Computed values

crystal	case	functional	calculated band gap [eV]	observed
double perovskite Cs₂NaInF₆	-	HSE	7.79	-
Cu3Au-type Pt₃In	-1.5% (001) biaxial strain	GGA-PBEsol	0.00	unstrained Pt3In (Cu3Au type, Pm-3m): band gap 0 eV (a metal, no gap)